First-principles data

PbZrO4 (space group I41/a), Pb vacancy
functional: r2SCAN with HSE06 band edges
unpaired electrons (charge +4): 0.00
unpaired electrons (charge +2): 0.00
unpaired electrons (charge +1): 1
unpaired electrons (charge 0): 0.00
unpaired electrons (charge -1): 1
unpaired electrons (charge -2): 0.00

AlGaSb2 (space group I-42d), Sb_Ga defect
functional: r2SCAN+rVV10 with HSE06 band edges
transition level above valence band (-1/-2): 1.39 eV
transition level below conduction band (-1/-2): 0.03 eV

AlFe7 (space group I4/mmm), isolated Si solute atom
functional: r²SCAN
remark: it replaces Al; with a chemical potential of -0.83 eV for the replaced atom
heat of solution from its element: -1.02 eV

cubic perovskite MgKF3
functional: r2SCAN with HSE06 band edges
remark: only lower bounds
p type limit above valence band: -0.30 eV
n type limit below conduction band: 0.92 eV

baddeleyite-type HfO2, V_Hf–H_i
functional: r²SCAN
remark: the host may rearrange around v_Hf–H_i(0)
transition level above valence band (0/-1): 0.95 eV

CaCu5-type Ni5La, (10-11) face, top layer Ni, then Ni and Ni
functional: r²SCAN
work function: 4.25 eV
experiment: Ni5La (phase not stated): work function 3.47 eV (1200 to 1450 K, thermionic, at maximum emission current, thermionic emission)

CuBi2CsCl8 (space group P-1)
functional: r2SCAN+rVV10
energy of formation: -1.28 eV/atom

Pt2SrGe2 (space group P4/nmm), (100) face, top layer Pt2SrGe2, then Pt2SrGe2
functional: r²SCAN
work function: 3.84 eV

ZrBiBa2O6 (space group P-1), (021) face, top layer O, then O and O
functional: r²SCAN
outer atoms move out from slab middle (O): -0.29 Å

Y2MgHfO6 (space group P21/c), (10-1) surface, ending in 2 O over O, from the bulk band edges
functional: r²SCAN
electron affinity: 0.99 eV

CaBa2Si2O6 (space group R-3m), (01-15) face, top layer BaO, then SiO2, from the bulk band edges
functional: r²SCAN
ionization energy: 4.97 eV

WTiZnBa3O9 (space group P63mc), (10-10) face, top layer a half layer of Ba2Zn2, then O, from the bulk band edges
functional: HSE06
ionization energy: 5.52 eV